SevenNet-l3i5+D3(BJ) (machine-learned potential) predicts that a neutral O vacancy (next to 2 Si) in GeSiN2O in Cm (30-atom cell, from the pure elements) has a formation energy of 6.1 eV.
HSE06@PBE predicts that trigonal BGaN2(11-20) in P3m1 (4.3 Å thick film) has an ionization potential of 6.1 eV.
PET-MAD-S 1.6 (machine-learned potential) predicts that tetragonal BaGa2InNaP4 in P-42m has a highest zone-centre vibration of the computed cell of 420.6 cm⁻¹.
revPBE+D3(BJ) predicts that a sheet of AlBP2 has an electron affinity of 3.5 eV.
PBE+D3(BJ) gives cubic O3SnSr in Pm-3m a calculated band gap of 0.7 eV. Measurements on O3SnSr (Pnma) find a band gap of 4.0 eV (approximate value).
DFT-LDA gives the (10-10) surface of delafossite CuInO2 in R-3m (5.7 Å film) a work function of 5.9 eV.
DFT-LDA gives a 2D sheet of monoclinic PtS4Sn in C2/m (3 ML) a cleavage energy of 0.3 J/m2.
DFT (r2SCAN) gives monoclinic GeHfNiSi(0 1 0) in P2_1/m (5.5 Å thick film) a work function of 4.5 eV.
DFT-LDA predicts that ZrTiN in Pmn21 has a lowest optical phonon at the zone centre (negative if imaginary) of 61.42 cm⁻¹.
DFT (PBE) gives hexagonal C2SiW(11-20) in P6_3mc (7.8 Å thick film) a density of states within about 0.2 eV of the Fermi level of 0.294 states/eV per atom.
DFT (PBE) predicts that monoclinic Al3Ga in P2_1/m has a shortest distance between two atoms of 2.845 Å.
r2SCAN+D3(BJ) gives rhombohedral BeP2Si(11-20) in R3m (9.0 Å thick film) (remark: doubtful: it includes the strain energy of another functional's geometry) a surface energy of 1.2 J/m2.
DFT (PBE) predicts that trigonal Au8K3Na in P3m1 has a formation energy of -0.3 eV/atom.
PET-OMAD-S (machine-learned potential) predicts that monoclinic C8MoNbTa2Ti4 in Pm has a volume of 10 Å³/atom.
HSE06@PBE predicts that a sheet of HfZrSe4 in C2/m (2 layers) has an ionization potential of 5.9 eV.
revPBE gives orthorhombic MoP2(0 1 0) in Cmc2_1 (16.7 Å thick film) (remark: doubtful: it includes the strain energy of another functional's geometry) a surface energy of 1.1 J/m2.
PET-OMat-S (machine-learned potential) gives a 2D sheet of orthorhombic CeTe3 in Cmcm (1L) (remark: doubtful: it includes the strain energy of another functional's geometry) a formation energy of -1.0 eV/atom.
DFT (PBE) predicts that α-BiLi (remark: doubtful) has a density of states within about 0.2 eV of the Fermi level of 0.321 states/eV per atom.
hybrid DFT (HSE06) gives tetragonal F4GaK(1 0 0) in I-4m2 (7.4 Å thick film) an electron affinity of 2.9 eV.
DFT-LDA predicts that tetragonal CoFe2Mn(1 1 0) in P4mm (3.9 Å thick film) has a density of states within about 0.2 eV of the Fermi level of 1.084 states/eV per atom, a spin polarisation near the Fermi level of -57.15 % and a largest spin moment on one atom of 3.855 μB.
DFT-LDA gives rhombohedral O8Ti3Zn2(0001) in R-3m (9.4 Å thick film) (remark: doubtful: it includes the strain energy of another functional's geometry) a surface energy of 0.4 J/m2.
DFT (PBE) predicts that an In_Si center in willemite-II N4Si3 (1/12 substitution) has a lattice constant a of 6.591 Å, a mean distance from the doped site to its 4 nearest neighbours of 2.083 Å and a change in volume per atom of 4.801 %.
DFT (PBEsol) predicts that Ac2O2BrCl in P4mm has a highest zone-centre vibration of the computed cell of 487.3 cm⁻¹ and an energy of mixing from AcOCl and AcOBr in the P4/nmm structure of 5.49 meV/atom.
vdW-DF-cx predicts that TaS2 in R-3m has a calculated band gap of 0.0 eV.